First-principles data

With r²SCAN, we obtain for Ag5Cu3 (R-3m) a density of states within about 0.4 eV of the Fermi energy of 0.287 states/eV per atom. Calculations on germanium replacing indium (Ge(In)) (site 1 of 2) in GaInAs2 (I-42m, no. 121) (1 in 8) with HSE06 (remark: doubtful: it includes the strain energy of another functional's geometry) yield a substitution energy E_sub of 1.41 eV. With PBEsol, we obtain for Pb substituting for Ag (next to 5 Ag and 5 Sc) in Sc2AuAg3 (P4mm) (1 in 12) a density of states within about 0.4 eV of the Fermi energy of 0.324 states/eV per atom. With r²SCAN, we obtain for sulfur replacing carbon (S(C)) (next to 4 Si) in GeSi5C2 (P3m1, no. 156) (1 in 8) a lattice constant a of 3.508 angstrom, a c of 11.81 angstrom and a ΔV_atom/V_atom of 4.551 %. With PBEsol+SOC, we obtain for Fe substituting for Hf in HfO2 (P42/nmc) (6.25% Fe) (remark: doubtful: the run may have ended in a false, metastable or unconverged electronic or spin state) a total spin moment per cell of 0.287 μ_B, a highest spin moment of any atom of 0.251 μ_B and a largest magnitude of the atomic orbital moment μL of 0.108 μ_B. With PBEsol, we obtain for beryllium replacing magnesium (Be(Mg)) in HgCd2MgS4 (I-42m, no. 121) (1 in 4) a substitution energy E_sub of 0.98 eV. With r²SCAN, we obtain for neutral magnesium on the selenium site (Mg(Se)) in wurtzite magnesium selenide (36-atom cell) (remark: doubtful: a label or description may not fit the structure that was computed) a mean outward relaxation of the nearest neighbours around the defect of 0.306 angstrom and a largest displacement of a host atom of 2.193 angstrom. With sX-LDA, we obtain for a sheet of CaBi2O4 (R-3m) (2 layers) a computed lowest direct bandgap of 3.402 eV. With LDA, we obtain for Cu2Fe4ZrHf3 (P1, no. 1) (remark: doubtful: it includes the strain energy of another functional's geometry) a formation energy from the elements of -0.16 eV/atom. With r2SCAN+D3(BJ), we obtain for bromine replacing oxygen (Br(O)) in SrBa2SeO6 (Fm-3m, no. 225) (1 in 24) a computed largest energy gap near the Fermi level of 1.238 eV and a computed energy gap between occupied and unoccupied states of 0.644 eV. With rVV10, we obtain for As substituting for Se (site 2 of 5) in Nb2Mo2S3Se5 (P3m1) (1 in 15) a density of states within about 0.4 eV of the Fermi energy of 0.590 states/eV per atom. With r2SCAN+rVV10, we obtain for a neutral vacancy on the gallium sublattice (V(Ga)) (site 1 of 6) in AlGa6N7 (Cm, no. 8) (28-atom cell, from the pure elements) a defect formation energy of 7.56 eV. Calculations on Ni2TaMg (P4/mmm, no. 123) with r²SCAN yield a volume of 14.8 Å³ per atom. With PBEsol, we obtain for ZnCu4Ca2Ge3 (P-4m2, no. 115) a density of states within about 0.4 eV of the Fermi energy of 0.405 states/eV per atom. Calculations on gallium replacing tin (Ga(Sn)) in Hf4SnC2Bi (P-6m2, no. 187) (1 in 4) with r2SCAN+SOC (remark: doubtful) yield a substitution energy E_sub of -0.07 eV. With HISS+SOC, we obtain for Zn2BaSi2 (I4/mmm, no. 139) a density of states within about 0.2 eV of the Fermi energy of 0.137 states/eV per atom. With DD-r2SCANH, we obtain for a neutral vacancy on the fluorine sublattice (V(F)) in AlCrF6 (P-31c, no. 163) (48-atom cell) (remark: doubtful) a computed largest energy gap near the Fermi level of 5.517 eV. Calculations on a neutral vacancy on the vanadium sublattice (v(V)) (site 3 of 3) in V3TiC2Ge2 (P3m1, no. 156) (32-atom cell) with LDA yield a density of states within about 0.4 eV of the Fermi energy of 0.561 states/eV per atom. Calculations on the (001) face of CoNb (Pnma, no. 62) (7.5 Å film) with r²SCAN yield a computed energy gap of 0.00 eV. With r²SCAN, we obtain for La2Mg (I4/mmm, no. 139) a lattice constant a of 4.022 angstrom and a c of 12.36 angstrom. With PBEsol, we obtain for copper replacing zinc (Cu(Zn)) (site 2 of 3) in Zn5Mg2Te7 (Imm2, no. 44) (1 in 10) a substitution energy E_sub of 1.21 eV. Calculations on an isolated sheet of 16H polytype of cadmium diiodide (P63mc, no. 186) (3 layers) with r2SCAN+rVV10 yield an ionization energy of 6.67 eV. Calculations on shcherbinaite (divanadium pentoxide) with r2SCAN+D3(BJ) yield a conduction-band effective mass of 2.74 m_0. With GAM, we obtain for the (101) face of NiRu4Hf5 (P4/mmm, no. 123) (12.5 Å film) (remark: doubtful: it includes the strain energy of another functional's geometry) a surface energy σ of 3.24 J m⁻². Calculations on the (110) surface of CrAl (P4/nmm) (12.6 Å film) with HSE06 yield a computed energy gap of 0.00 eV. With r²SCAN, we obtain for the (010) face of NaPSe3 (C2/m, no. 12) (7.7 Å film) a surface energy σ of 0.20 J m⁻². Calculations on Bi2CuO4 (bismuth cuprate) (P4/ncc, no. 130) with N12 (remark: not the ground state) yield a computed energy gap between occupied and unoccupied states of 0.000 eV. Calculations on Ca4PdAu3Al4Ge4 (R3m) with PBEsol yield a formation energy from the elements of -0.55 eV/atom. Calculations on the (010) face of NiPtGe2 (P21/m, no. 11) (7.2 Å film) with HSE06 (remark: doubtful: it includes the strain energy of another functional's geometry) yield a surface energy σ of 1.49 J m⁻². Calculations on neutral niobium on the platinum site (Nb(Pt)) (site 2 of 4) in Pt9NbZr2 (P4/mmm, no. 123) (24-atom cell) with HISS yield a density of states within about 0.4 eV of the Fermi energy of 0.340 states/eV per atom. With rVV10, we obtain for an isolated sheet of Ta2PtSe6 (C2/m, no. 12) (1 layer) a density of states within about 0.2 eV of the Fermi energy of 0.161 states/eV per atom. With SCAN+rVV10, we obtain for a neutral vacancy on the copper sublattice (V(Cu)) in CuScY (P4/nmm, no. 129) (24-atom cell, from the pure elements) (remark: doubtful: it includes the strain energy of another functional's geometry) a defect formation energy of 1.43 eV.